DFT results

## O vacancy in the near-interface region of crystalline monoclinic HfO2(001) on amorphous SiO2, z = 0.8 Å into m-HfO2, with z = 0 at interface 2
r²SCAN results
remark: one site in one model; shallow levels aren't counted; a lower state of another sort isn't counted
lowest-formation-energy charge state at the VBM of monoclinic HfO2: 2 e
lowest-formation-energy charge state for E_F at the conduction band edge of m-HfO2: -1 e